{"formula": "gaseous TiF2(NMe2)", "case": "name: (dimethylamido)difluorotitanium", "xc": "CCSD(T)//ωB97X-D3(BJ)", "remark": "not checked against measurements; this method's vertical and adiabatic electronic energies are in an impossible order, so at least one is poor", "EA_v [eV]": 0.45}